Within r2SCAN+rVV10, ScGaS3 (P31c) is found to have an average volume per atom of 21.9 Å³ per atom.
Fe3GaSe2 (P6_3/mmc, no. 194) was studied in r²SCAN, where its average volume per atom equals 18.5 Å³ per atom.
Co12Zn3InN3 (P4mm, no. 99) was studied in r²SCAN, where its average volume per atom equals 10.8 Å³ per atom.
Within HSE, RaGeSi5N8 (Pmn2_1, no. 31) is found to have an average volume per atom of 12.4 Å³ per atom.
Within r²SCAN, Rb3InSb2 (Ibam, no. 72) is found to have an average volume per atom of 44.0 Å³ per atom.
Zr5ZnGe3 (P6_3/mcm, no. 193) was studied in r²SCAN, where its average volume per atom equals 18.9 Å³ per atom.
Within r²SCAN, TlLaO3 (P3m1, no. 156) is found to have an average volume per atom of 15.2 Å³ per atom.
skutterudite Co2Ge3Te3 was studied in rev-vdW-DF2, where its average volume per atom equals 20.9 Å³ per atom.
Ca2HfGeO6 (P2_1/c, no. 14) was studied in r²SCAN, where its average volume per atom equals 11.5 Å³ per atom.
CrNb5AsTe7 (Pm, no. 6) was studied in r²SCAN, where its average volume per atom equals 25.4 Å³ per atom.
Ti3VO8 (C222, no. 21) was studied in r2SCAN+U, where its average volume per atom equals 11.5 Å³ per atom.
Pd2Pt3Al2 (Ibam) was studied in r²SCAN, where its average volume per atom equals 14.9 Å³ per atom.